EuOBr (P4/nmm); HSE; calculated lowest direct bandgap: 2.32 eV
AuMnRbCl6 (No. 5); HSE; calculated lowest direct bandgap: 2.07 eV; calculated band gap in the presence of spin-orbit coupling: 2.06 eV
TaLuO4 (No. 14); HSE; calculated lowest direct bandgap: 5.48 eV; calculated band gap in the presence of spin-orbit coupling: 5.32 eV; calculated E_g^dir (with SOC): 5.41 eV
HfCrLiS4 (No. 74); HSE; calculated lowest direct bandgap: 2.16 eV; calculated band gap in the presence of spin-orbit coupling: 2.12 eV
LaMgCrSnO6 (Pc); HSE; calculated lowest direct bandgap: 4.09 eV; calculated band gap in the presence of spin-orbit coupling: 4.09 eV
hexagonal perovskite NiBaO3; HSE; calculated lowest direct bandgap: 3.24 eV; calculated band gap in the presence of spin-orbit coupling: 3.22 eV
NpCeRb2N4 (No. 10); HSE; calculated lowest direct bandgap: 2.18 eV
PdLa2BaO5 (No. 127); GW (G₀W₀@r2SCAN); calculated lowest direct bandgap: 4.33 eV; renormalisation factor Z at the valence-band maximum: 0.75; Z factor at the conduction band edge: 0.76; calculated band gap in the presence of spin-orbit coupling: 4.31 eV; calculated E_g^dir (with SOC): 4.31 eV
P2S7 (No. 14); HSE; calculated lowest direct bandgap: 3.00 eV; calculated band gap in the presence of spin-orbit coupling: 2.95 eV
BaPtH4 (Immm); r²SCAN; calculated lowest direct bandgap: 2.58 eV; calculated band gap in the presence of spin-orbit coupling: 2.27 eV
Rb7O2BrCl2 (Imm2); HSE; calculated lowest direct bandgap: 2.15 eV; calculated band gap in the presence of spin-orbit coupling: 2.03 eV
CeNaCsF6 (No. 163); HSE; calculated lowest direct bandgap: 5.48 eV; calculated band gap in the presence of spin-orbit coupling: 5.34 eV; calculated E_g^dir (with SOC): 5.34 eV
NpBa2O4 (No. 139); r²SCAN; calculated lowest direct bandgap: 1.17 eV; calculated band gap in the presence of spin-orbit coupling: 0.89 eV
Bi4P6S18 (No. 14); HSE; calculated lowest direct bandgap: 2.46 eV; calculated band gap in the presence of spin-orbit coupling: 2.02 eV; calculated E_g^dir (with SOC): 2.02 eV
IrS2 (No. 62); GW (G₀W₀@r2SCAN); calculated lowest direct bandgap: 1.12 eV; renormalisation factor Z at the valence-band maximum: 0.75; Z factor at the conduction band edge: 0.76; calculated band gap in the presence of spin-orbit coupling: 1.01 eV; calculated E_g^dir (with SOC): 1.11 eV; vs experimental value: optical gap 0.9 eV (300 K, direct)
AlCd2AgSe4 (No. 121); HSE; calculated lowest direct bandgap: 1.85 eV; calculated band gap in the presence of spin-orbit coupling: 1.79 eV